With ωB97X-D3(BJ), we obtain for gaseous WO2Me2⁻ (doublet, anion of: dimethyldioxotungsten) a centre-to-ligand W–O distance of 1.748 angstrom, a centre-to-ligand W–C distance of 2.180 angstrom, a C–W–C angle of 87 degrees, a C–W–O angle of 111 degrees and an O–W–O angle of 121 degrees.
With ωB97X-D3(BJ), we obtain for the transition state of the gas-phase reaction Si(CH3)3(N(CH3)2) + Si(NH2)(OSiH3)3 → Si(CH3)3(NH2) + Si(OSiH3)3(N(CH3)2) (singlet path; second reactant: a molecular model of an amino group on oxide; surface modeled: silicon oxynitride) a Si-N distance (shorter breaking bond) of 1.89 Å, a Si-N Mayer bond order (shorter breaking bond) of 0.93, a Si-N distance (longer breaking bond) of 2.02 Å, a Si-N Mayer bond order (longer breaking bond) of 0.63, a Si-N distance (shorter forming bond) of 1.86 Å and a Si-N Mayer bond order (shorter forming bond) of 0.78.
Calculations on benzotriazole adsorbed on fluorinated α-Al2O3(0001), with 15.3 bridging F per nm² (non-dissociative adsorption, θ = 0.73 nm⁻²) with HSE06-D3//r2SCAN+rVV10 (remark: not checked against measurements) yield a binding energy to the surface (negative if bound) of -0.61 eV.
With r2SCAN on r2SCAN+rVV10 geometries, we obtain for a C atom (in C2F3O2; bonded to 3 F and C) of reacted CF3COOH (split into C2F3O2 (on Si) and H (on Si)) on bare Si(100), with buckled dimers (p(2×2)) (coverage 0.85 per nm²) (remark: other products may be lower; less sure, as electrons probably drifted into a level that the hole pulls down) a final-state Bader charge of C, including the core-hole charge of 0.88 e and a ΔN_Bader of the adsorbate (core-hole state minus ground state, overestimates charge transfer) of 0.30.
Calculations on the gas-phase dissociative ionization e⁻ + BH2Et → BHEt⁺ + H + 2 e⁻ with CCSD(T)//ωB97X-D3(BJ) (remark: not checked against measurements) yield a thermochemical threshold at 0 K of 11.29 eV.
Calculations on a freestanding 1.82 nm (110) film of nickel monoaluminide (Pm-3m) (slab of 9 atomic layers, ordered O adlayer (8.6 atoms/nm²) on the top surface) with r²SCAN yield an adsorbate height h_O measured from the film's topmost atom of 0.80 angstrom, a shortest O–Al adsorbate–substrate distance of 1.77 angstrom and a shortest O–Ni adsorbate–substrate distance of 1.95 angstrom.
Calculations on amorphous SnO2 with DD-PBE0 (remark: a learned potential made the glass; not checked against measurements) yield a high-frequency dielectric constant of 3.86.
With ωB97M-V/SMD//B3LYP-D4, we obtain for aqueous Si(NH2)2F-NHSiH3 (before any attack on the bond shown by the dash) a Wiberg bond index (WBI) for the Si-N bond to the departing group of 0.76, an IAO atomic charge at the Si centre of 1.85 e, a q_IAO(leaving N) of -1.21 e, an E_HOMO of -9.524 eV and a LUMO level (possibly a diffuse orbital) of 0.815 eV.
Calculations on a C substitutional on O (CO) in wurtzite zinc(II) oxide (charge 0, spin 1, about C1 symmetry, nucleus: Zn with 3 O at 1.96 to 1.98 Å and 1 C at 2.05 Å, 2.05 Å from the atom with the most spin) with DD-PBE0 on HSE06 geometries yield a ⁶⁷Zn electric quadrupole coupling e²qQ/h of -9.37 MHz and a spin-up minus spin-down electron count in the atom's Voronoi cell of 0.096 electrons.
With r²SCAN, we obtain for an excess La atom dissolved in fluorosilicate glass (SiOF) at 7% F (q = +1, average of the lowest-energy sites of the cells) (remark: this method missed its lab check; the glass is a bond-switching model) a nearest-neighbour distance from La of 2.06 angstrom.
With PBEsol, we obtain for W-site Si at the symmetric tilt grain boundary with (112) boundary plane and [1-10] tilt axis in C11b WSi2 (Γ = 1/0.82 nm⁻² (antisite atoms)) (remark: not checked against measurements; the antisite atom relaxes over 1 Å off that site) a ΔE_seg for the lowest-energy segregation site, bulk WSi2 substitutional reference (negative = attractive) of -2.54 eV.
Calculations on Ta-doped Janus 2H-WSSe monolayer, Ta on the W sublattice, free-standing with rev-vdW-DF2 yield a most stable charge state for EF at midgap of -1 e.
Calculations on the gas-phase reaction LaCp2(hmds) → LaCp2 + hmds (hmds: bis(trimethylsilyl)amido) with a collision-limit estimate on ωB97M-V//PBE0-D3(BJ) (remark: not checked against measurements) yield an upper limit of log10 k∞ (k∞ in s⁻¹) at 200 °C of -32.2, an upper limit of log10 k∞ (k∞ in s⁻¹) at 300 °C of -22.8 and an upper limit of log10 k∞ (k∞ in s⁻¹) at 400 °C of -16.3.
Calculations on interstitial N in monoclinic HfO2 (P21/c) (net spin 0 μB at charge +3 and 1 μB at charge +2) with HSE06 (remark: the host also self-traps holes; such barriers missed their lab check, and real ones can be far lower) yield a classical hole trapping barrier from configuration-coordinate potential energy curves, defect charge +2 before capture of 0.03 eV and a Marcus barrier for hole capture in charge state +2 of 0.03 eV.
With r2SCAN-D4//ωB97X-D3(BJ), we obtain for gaseous Mg(SiH3)2 (name: bis(silyl)magnesium) (remark: not checked against measurements) a vertical ionisation energy (VIE) of 8.23 eV, an adiabatic ionisation energy of 7.77 eV, an EA_v of 0.31 eV, an EA_ad of 0.94 eV and a negative-ion vertical detachment energy of 1.49 eV.
Calculations on ZB AlN containing 16.7% magnesium and 16.7% titanium (cation basis) (fully relaxed Al32Mg8Ti8N48 supercell, one special quasi-random structure) with PBEsol (remark: not checked against measurements) yield a ΔE vs. wurtzite (B4) of 44.1 meV per formula unit.
Calculations on wurtzite-type AlN with zinc substituted on 12.5% and germanium on 12.5% of the cation sites (fully relaxed Al36Zn6Ge6N48 supercell, one special quasi-random structure) with r2SCAN+rVV10 yield a density of 4.018 g/cm^3, an effective polar phonon frequency normal to the c axis of 627 cm^-1 and an effective polar phonon frequency along c of 587 cm^-1.
With r²SCAN, we obtain for a Ga atom (bonded to 5 O; to 4 O without the defect; 3.84 Å from the defect) at an O vacancy holding one H (charge -1; as H on metal; the missing O was bonded to 1 In, 1 Ga and 1 Zn; nearest metals Zn at 1.8 Å, In at 2.3 Å, Ga at 2.8 Å, Zn at 3.2 Å and Ga at 3.5 Å) in amorphous In-Ga-Zn oxide (In:Ga:Zn = 1:3:2) (remark: such values missed their lab check; a learned potential made the glass; metals trap two of the electrons, and in HSE06 such forms are almost never as stable as charge +1; includes a lasting rearrangement of the glass) a ⁷¹Ga quadrupole coupling constant (C_Q) of -15.1 MHz and a ηQ of 0.70.
Calculations on LaOs2Si2 (I4/mmm) (r2SCAN structure) with LAK + Boltzmann transport with a constant mean free path (remark: the same calculation in r2SCAN missed its lab check; so anisotropic that a polycrystal's value can lie far from the mean) yield an ordinary low-field Hall coefficient RH for B ∥ a at 295 K (negative for electrons) of 3.61 ×10⁻¹⁰ m³/C, a normal Hall coefficient at 295 K in a weak magnetic field parallel to c (negative for n-type conduction) of 2.37 ×10⁻¹⁰ m³/C and an ordinary RH at 295 K (low-field limit, directional average, negative if electron-like) of 3.19 ×10⁻¹⁰ m³/C.
With r2SCAN+rVV10, we obtain for antipolar orthorhombic (Pbca) ZrO2 doped with 18.8 cat.% Y, charge-compensated by oxygen vacancies on 4.69% of the O sites (fully relaxed Zr26Y6O61 supercell, one special quasi-random structure) (remark: the antipolar phase is strongly distorted; a more distorted form of the stress-free antipolar phase is lower) a Bader charge of Y (average) of 2.25 e, a Bader charge of Zr (average) of 2.68 e and a Bader charge of O (average) of -1.36 e.
With HSE06 on r2SCAN geometries, we obtain for Mn substituting for Ga at a mixed (a+c) threading dislocation in gallium(III) nitride (P63mc) (slip vector 1/3⟨11-23⟩, slip plane (1-100), line sense [0001], minimum-energy core found, single defect in a cell 10.4 Å long along the line) (remark: not checked against measurements) a stable q (core site, EF − EV = Eg/2) of 0.00 e, a most stable charge state in the bulk with the Fermi level at mid-gap of 0.00 e, a charge transition level ε(+2/0) at the dislocation core, relative to the bulk VBM of 1.09 eV, a charge transition level ε(0/-1) at the dislocation core, relative to the bulk VBM of 2.08 eV, a charge transition level ε(+2/+1) in the bulk, relative to the VBM of 0.45 eV and a charge transition level ε(+1/0) in the bulk, relative to the VBM of 0.85 eV.
Calculations on gaseous Ir(CO)2(NO) (name: dicarbonyl(nitrosyl)iridium) with ωB97M-V//ωB97X-D3(BJ) yield a contribution of iridium 5d atomic orbitals to the molecular orbital that loses an electron on vertical ionization of 78 %, a contribution of iridium 6s atomic orbitals to the molecular orbital that loses an electron on vertical ionization of 20 % and an RMS radius of the orbital vacated by vertical ionization of 1.2 angstrom.
Calculations on an isolated pair of neutral K and Sn atoms (lowest electronic state found, the interaction energy over the bare nuclei's repulsion) with scalar-relativistic r2SCAN (remark: not checked against measurements) yield a ratio of the interatomic potential to the unscreened nuclear Coulomb repulsion at 1.2 Å of 0.00658, a ratio of the interatomic potential to the unscreened nuclear Coulomb repulsion at 1.3 Å of 0.00494, a ratio of the interatomic potential to the unscreened nuclear Coulomb repulsion at 1.4 Å of 0.00368, a ratio of the interatomic potential to the unscreened nuclear Coulomb repulsion at 1.5 Å of 0.00274, a ratio of the interatomic potential to the unscreened nuclear Coulomb repulsion at 1.6 Å of 0.00203 and a ratio of the interatomic potential to the unscreened nuclear Coulomb repulsion at 1.8 Å of 0.00113.
With LC-ωPBE-D3(BJ)/SMD//B3LYP-D4, we obtain for H3O⁺-assisted cleavage of the Si–O bond by HF in water for the SiF3-OSiH3 cluster model of SiO2 (reactants plus 3 explicit H2O, preformed etchant complex conc. 1 M, associative mechanism) (remark: this method missed its lab check; the change with temperature is unreliable) a log10 of the reaction rate per bond in 1/s from the Eyring equation at 80 °C with the preassociated etchant complex at 1 M of 3.3.
With r2SCAN + a Boltzmann size-effect model, we obtain for CaCu5-type Cu5Y ((10-11) single crystal, in-plane transport perpendicular to [-12-10], fully diffuse surface scattering (p = 0)) (remark: not checked against measurements; its bulk resistivity comes from a calculation that missed its lab check) a 295 K resistivity of a 5 nm-thick film of 23.0 μΩ·cm, a 295 K resistivity of a 10 nm-thick film of 15.8 μΩ·cm and a 295 K resistivity of a 20 nm-thick film of 12.1 μΩ·cm.
With harmonic transition-state theory on optB88-vdW//rev-vdW-DF2, we obtain for the reaction Mo(CH2CHCH2)Cp(CO)2* → Mo(cyclo[CCHCHCHCH])(CH2CHCH2)(CO)2* + H* on Mo(110) precovered with 1.1 (Cp) per nm² (1.75 nm² cell) (remark: the same calculation in rev-vdW-DF2 missed its lab check on clean surfaces' barriers; it may split as it lands; may be too fast, as any rise to the separated fragments isn't counted) a log10(k1/s⁻¹), forward step, T = 200 °C of 4.2, a log10(k1/s⁻¹), forward step, T = 300 °C of 5.7 and a log10(k1/s⁻¹), forward step, T = 400 °C of 6.7.
With LAK ΔSCF on r2SCAN geometries, we obtain for a Ga atom (with a share of the trapped electrons; neighbours O at 1.90, 1.91 and 1.92 Å; nearest metal Ga at 2.41 Å; 1.71 Å from the defect) at an O vacancy holding one H (charge -1; as H on metal; the missing O was bonded to 3 Ga; nearest metals Ga at 1.7 Å, Ga at 1.9 Å, Ga at 2.3 Å, Ga at 3.4 Å and Ga at 3.6 Å) in amorphous Ga2O3 (remark: not checked against measurements; a learned potential made the glass; metals trap two of the electrons, and in HSE06 such forms are almost never as stable as charge +1; without the cell's charged background, about 0.2 eV higher per unit of positive charge) a Ga 2p chemical shift in binding energy, referenced to the average of all Ga sites in the defect-free film of -0.53 eV.
With r²SCAN, we obtain for L12 Ir3Ti (Pm-3m) (cell and coordinates from the r²SCAN meta-GGA) an areal ballistic conductance for transport normal to the (001) plane of 0.955 ×10¹⁵ S/m², an areal ballistic conductance for transport normal to the (110) plane of 0.912 ×10¹⁵ S/m² and an areal ballistic conductance for transport normal to the (111) plane of 0.928 ×10¹⁵ S/m².
Calculations on P at an interstitial site (P_i) in copper dialuminide (I4/mcm) with r²SCAN (remark: not checked against measurements) yield a ΔEf relative to the most stable P site (Cu-rich limit set by E_f = 0 for a native defect) of 0.82 eV, a ΔEf relative to the most stable P site (Al-rich limit set by E_f = 0 for a native defect) of 0.71 eV and a relative formation energy of P (most stable site = 0) at chemical potentials midway between the two limits of 0.60 eV.
Calculations on the aqueous cleavage of the Si-N bond of SiF-NH at a corner of the cage Si4(NH)6, whose other corners bear H (a cluster model of silicon nitride) by acid hydrolysis with H3O⁺ (3 additional explicit water molecules, 1 M etchant, associative mechanism) with ωB97M-V/C-PCM//B3LYP-D4 (remark: this method missed its lab check) yield a Gibbs free energy of the reactant complex relative to the separated reactants at 25 °C of -1.3 kJ/mol, a free energy of the Si–O bond-forming transition state TS1 relative to the isolated reactants at 25 °C of 9.5 kJ/mol, a G_rel of the intermediate (adduct, 25 °C, separated reactants as reference) of -24.8 kJ/mol, a ΔG(TS2, Si–N cleavage + 3 H transfers) vs. separated reactants at 25 °C of -23.1 kJ/mol and a product-complex free energy at 25 °C, referenced to the free reactants of -130.1 kJ/mol.
With PBEsol, we obtain for polar orthorhombic (Pca21) HfO2 with uncompensated vacancies on 3.12% of the O sites ((001) film at +2% biaxial strain, Hf32O62 cell, single domain, axis 1 the long one and 3 along the polarization as counted from fluorite) (remark: not checked against measurements) a piezoelectric modulus e33 of -2.17 C/m², a piezoelectric modulus e31 of -2.41 C/m², a piezoelectric modulus e32 of -1.63 C/m², a piezoelectric modulus e15 of -0.46 C/m² and a piezoelectric modulus e24 of 0.53 C/m².
With ωB97X-D3(BJ), we obtain for the transition state for the gas-phase reaction of WCl5 with Si(OH)2(OSiH3)2 to give W(OSi(OH)(OSiH3)2)Cl4 and HCl (doublet path; second reactant: a molecular model of a geminal silanol; surface modeled: silica) a length of the breaking W–Cl bond of 2.59 angstrom, a W-Cl Mayer bond order (breaking bond) of 0.54, a length of the breaking H–O bond of 1.29 angstrom, a H-O Mayer bond order (breaking bond) of 0.30, a distance between the W and O atoms of the bond being made of 1.96 angstrom and a Mayer's bond order for the nascent tungsten-oxygen bond of 0.78.